Simulation summary

| Compound | Case | Functional | Remark | Result |
|---|---|---|---|---|
| a free-standing (112) film of 8 cation layers cut from tetragonal (P42/nmc) Hf0.5Zr0.5O2 | indexed on a 3.6 × 3.6 × 5.2 Å cell, Hf and Zr in alternate planes, with 2 × (O replaced by 2 F) on each face per 37 Å² cell | LDA on r2SCAN+rVV10 geometries | not checked against measurements; it may have no barrier to the lower form; only metastable | specific surface energy (mean of both faces, relative to the crystal and free HF and H2O at 0 K) -0.48 J/m²; formation energy relative to bulk monoclinic P21/c and gas-phase HF and H<sub>2</sub>O at 0 K -52.5 meV per cation; absolute vacuum-level difference between the two surfaces 0.01 eV |
| unsupported (001) nanosheet comprising 6 cationic layers of t-HfO<sub>2</sub> (P42/nmc) | -3% biaxially strained bare slab, indexed to a 3.6 × 3.6 × 5.2 Å cell | PBEsol on r2SCAN+rVV10 geometries | not checked against measurements; it may have no barrier to the lower form; only metastable | specific surface energy (mean of both faces, relative to the equally strained crystal) 1.34 J/m²; energy difference ΔE relative to the undeformed monoclinic (P21/c) bulk crystal 586.5 meV per cation; absolute vacuum-level difference between the two surfaces 0.00 eV |
| unsupported (101) nanosheet comprising 6 cationic layers of t-ZrO<sub>2</sub> (P42/nmc) | hkl in the 3.6 × 3.6 × 5.2 Å cell setting, 2 H<sub>2</sub>O/45 Å² adsorbed on each face | PBEsol on r2SCAN+rVV10 geometries | the same calculation in r2SCAN+rVV10 missed its lab check | specific surface energy (mean of both faces, relative to the crystal and free H2O at 0 K) 0.30 J/m²; average adsorption energy E<sub>ads</sub> per H<sub>2</sub>O molecule, referenced to the clean slab (negative if favourable) -1.267 eV |
| unsupported (11-20)-oriented slab of 9 cation layers from the P-3m1 hexagonal polymorph of La<sub>2</sub>O<sub>3</sub> | hkl relative to a 3.9 Å × 3.9 Å × 6.1 Å cell, unpassivated | HSE06 on r2SCAN+rVV10 geometries | not checked against measurements | specific surface energy (mean of both faces) 1.04 J/m²; film energy relative to the bulk hexagonal (P-3m1) phase 298.9 meV per cation; absolute vacuum-level difference between the two surfaces 0.00 eV |
| 10-cation-layer α-Ga<sub>2</sub>O<sub>3</sub>(10-10) slab (corundum, R-3c) in vacuum | hkl in the 5.0 × 5.0 × 13.4 Å cell setting, 3 H<sub>2</sub>O/67 Å² adsorbed on each face | r2SCAN on r2SCAN+rVV10 geometries | the same calculation in r2SCAN+rVV10 missed its lab check | specific surface energy (mean of both faces, relative to the crystal and free H2O at 0 K) 0.52 J/m²; average adsorption energy E<sub>ads</sub> per H<sub>2</sub>O molecule, referenced to the clean slab (negative if favourable) -1.743 eV |